[r²SCAN] Nb3 O8 V1 in Cmmm, uniaxial [001] strain of -1.2%: density of states within about 0.4 eV of the Fermi level = 0.283 states/eV per atom, spin polarisation near the Fermi level = 54.29 %, largest spin moment on one atom = 2.166 μB, energy relative to the unstrained cell = 1.420 meV/atom, uniaxial stress, positive in tension = -3.043 GPa
[LDA] Sn6C in P-31c, on the lattice of Sn6O (remark: doubtful): density of states within about 0.4 eV of the Fermi level = 0.524 states/eV per atom
[PBE+D3(BJ)] Nb3 S7 Ta1 Te1 in Cm: density of states within about 0.4 eV of the Fermi level = 0.655 states/eV per atom
[PBEsol] In9 K1 Ni2 in P6/mmm, +1% equibiaxial strain in (112̄0): density of states within about 0.4 eV of the Fermi level = 0.345 states/eV per atom, energy relative to the unstrained cell = 1.213 meV/atom, mean in-plane stress, positive in tension = 0.864 GPa
[PBE] Mn3 N1 Sn1 in R3̄m, ε_biax = +2.4% in the (0001) plane, all other strains zero: density of states within about 0.4 eV of the Fermi level = 0.641 states/eV per atom, largest spin moment on one atom = 2.515 μB, energy relative to the unstrained cell = 11.97 meV/atom, mean in-plane stress, positive in tension = 6.048 GPa [experiment: unstrained Mn3 N1 Sn1 (T1 tetragonal (c/a > 1)): ordered moment 3.5 μB (for Mn, Mn(III) site, approximate, preliminary data, neutron diffraction)]
[revPBE] Pd2Ni3 in C2/m, spins ferromagnetic: density of states within about 0.4 eV of the Fermi level = 1.482 states/eV per atom, spin polarisation near the Fermi level = -67.14 %, largest spin moment on one atom = 0.822 μB
[r²SCAN] HfMo2N3 in P-6m2, +2.4% biaxial strain in the (0001) plane: density of states within about 0.4 eV of the Fermi level = 0.426 states/eV per atom, energy relative to the unstrained cell = 19.13 meV/atom, mean in-plane stress, positive in tension = 11.31 GPa
[PBEsol] WRu in R-3m: density of states within about 0.4 eV of the Fermi level = 0.919 states/eV per atom
[PBE+SOC] Ba2Sr2Sn3Si5 in Cm: density of states within about 0.4 eV of the Fermi level = 0.212 states/eV per atom
[PBEsol] Ag2CoSnS4 in Fmm2: density of states within about 0.4 eV of the Fermi level = 0.450 states/eV per atom, largest spin moment on one atom = 1.851 μB
[PBE] Ba2TaSnO6 in P4/mmm: density of states within about 0.4 eV of the Fermi level = 0.154 states/eV per atom
[r²SCAN+D3(BJ)] Mo3 S8 Zr1 in P6̄m2: density of states within about 0.4 eV of the Fermi level = 0.135 states/eV per atom